Simulation summary

At the scalar-relativistic CCSD(T) level, the O + In system (two neutral atoms in free space) (lowest-energy state found, with respect to the isolated atoms) (remark: not checked against measurements) shows a potential energy of interaction with the atoms 0.2 Å apart of 7387.1 eV, a potential energy of interaction with the atoms 0.25 Å apart of 4567.1 eV, a potential energy of interaction with the atoms 0.3 Å apart of 2987.1 eV, a potential energy of interaction with the atoms 0.35 Å apart of 2061.6 eV, a potential energy of interaction with the atoms 0.4 Å apart of 1483.9 eV and a potential energy of interaction with the atoms 0.45 Å apart of 1088.3 eV.

According to ωB97M-V//ωB97X-D3(BJ), the electron-induced loss of a singly charged hydrogen cation from gas-phase MoHF2 leaving neutral MoF2 and 2 free electrons (remark: not checked against measurements) has a thermochemical onset at 0 K of 16.16 eV.

According to LC-ωPBE-D3(BJ)/SMD//B3LYP-D4, the aqueous cleavage of the Si-N bond of Si(NH2)3-NH2 (a cluster model of silicon nitride) by water (helped by H2SO4) (3 further explicit waters, etchant at 1 mol/L, its parts already together, associative path) (remark: this method missed its lab check) has a ΔG(separated reactants → reactant complex) at 25 °C of -50.7 kJ/mol, a Gibbs free energy of the first transition state (Si-O bond formation) relative to the separated reactants at 25 °C of -41.3 kJ/mol, a G_rel of the 1st intermediate (adduct, T = 25 °C, referenced to separated reactants) of -79.2 kJ/mol, a Gibbs free energy change from the separated reactants to the second intermediate, an adduct, at 25 °C of -107.9 kJ/mol, a Gibbs free energy change at 25 °C from the separated reactants to the third transition state (2 H transfers) of -102.9 kJ/mol and a free energy of adduct intermediate IM3 with respect to the isolated reactants at 25 °C of -131.1 kJ/mol.

According to r2SCAN, the Σ77 (645)[11-2] symmetric tilt grain boundary in CsCl-type RhAl has a distance from the centre of the largest interstitial void to the nearest atomic nucleus of 2.22 Å.

At the LC-ωPBE-D3(BJ)/SMD//B3LYP-D4 level, water-induced Nb–N bond breaking at an oxidized niobium nitride surface under aqueous conditions (cluster model: NbO(OH)2-NHNbO(OH)2) (+3 explicit H2O, pure H2O, hydrolysis) (remark: this method missed its lab check; the metal has fewer neighbors than in many solids, so may react far more easily than its film; the metal may hold too few waters; ωB97M-V's barriers on metals are below measured ones; forms with a further bridge, which can be much lower, were left out) shows an overall free-energy barrier ΔG‡ (25 °C, largest climb from the reactants or any earlier minimum) of 33.0 kJ/mol and a common logarithm of the transition-state theory (TST) rate per bond per second in pure water at 25 °C of 7.0.

According to r2SCAN-D4//ωB97X-D3(BJ), the gas-phase dissociative ionization e⁻ + MoO2Cl(OEt) → MoOCl(OEt)⁺ + O + 2 e⁻ (remark: not checked against measurements) has a thermochemical onset at 0 K of 14.46 eV.

According to HSE06, a substitutional C impurity at the Zn site in inverse spinel zinc orthostannate (P4122) (substitutional site 4a, coordination number 6 with O ligands, mean bond length at the site 2.13 Å) has a nearest-neighbour C–O distance, charge state +2 of 1.28 Å and an off-center displacement of C (charge state +2) of 1.00 Å.

According to HSE06, a substitutional Cu impurity at the Hf site in HZO (Pc) (polar orthorhombic phase, Hf and Zr in alternate (001) planes, charge -2, spin 1/2, about C1 symmetry, nucleus: O with 1 Cu at 1.99 Å, 1 Hf at 2.08 Å and 1 Zr at 2.09 Å, 1.99 Å from the atom with the most spin, mean of 2 alike) has an isotropic part of the ¹⁷O hyperfine tensor of -39.3 MHz, a ¹⁷O dipolar hyperfine coupling T (A∥ = a_iso + 2T) of -10.5 MHz, a spin-up minus spin-down electron count in the atom's Voronoi cell of 0.059 electrons, a s-orbital spin population in the atom's PAW sphere of 0.005 electrons and a local p-channel spin population (PAW-sphere projection) of 0.050 electrons.